Compound & System & Functional & Remark & Result \\
\hline
α-cristobalite SiO2(101) slab bearing 4.9 NH2 per square nanometer of surface & band of the Si-N stretch of NH2 bonded to Si (mixed with the motion of the slab's own bonds; one mode per cell) at the reacting site after the step N-H* + Hf(NEtMe)4 → N-Hf(NEtMe)3* + HNEtMe, 1.6 nm² surface cell & PBEsol & not checked against measurements; one of several forms of this termination; the product may have lower forms & out-of-plane IR intensity per cell 3.5 km/mol \\
clean Si(100)-p(2×2) with buckled dimers & band of the Si-N stretch of N bonded to two C, Hf and Si (mixed with the skeletal bend at N bonded to two C, Hf and Si; one mode per cell) at the reacting site after the step Hf(NEtMe)4 → Hf(NEtMe)3* + NEtMe*, 1.2 nm² surface cell & PBEsol & not checked against measurements; the product may have lower forms; rough, from few k-points & IR intensity per cell summed over both in-plane directions 32 km/mol \\